At the HISS level, fluorine substituting for oxygen in amorphous Ga$_2$O$_3$ (at an O site with original Ga–O bond lengths of 1.86, 1.86 and 1.89 Å) (remark: a learned potential made the glass; not checked against measurements; one site in one model; may include the glass's own relaxation) shows a (−/+) CTL below the CBM of 0.39 eV.
At the HISS level, N_O in low-density a-InGaZnO$_4$ (4.75 g/cm³) (average over sites) (remark: a learned potential made the glass; not checked against measurements, and a related check on crystals missed; a single hole may be bound too weakly) shows a (0/+) CTL below the CBM of 1.75 eV, a (−/0) CTL below the CBM of 0.90 eV, a (0/+) CTL above the VBM of 1.72 eV and a (−/0) CTL above the VBM of 2.56 eV.